Calculated properties

compound & symmetry & system & method & ∫(ρ↑ − ρ↓) dV over the atom's Voronoi cell [electrons] \\
\hline
diamond cubic Si & Fd-3m & Ge on Si's site next to interstitial N, charge 0, spin 1/2, about Cs symmetry, nucleus: Si with 4 Si at 2.37 to 2.46 Å, 3.31 Å from the atom with the most spin & DD-PBE0 on HSE06 geometries & 0.051 \\